First-principles data

According to HSEsol, the (11-20) surface of hexagonal TiVC2 [P6_3/mmc] (6.0 Å film) has a N(E) within ~0.2 eV of EF of 0.402 states/eV per atom.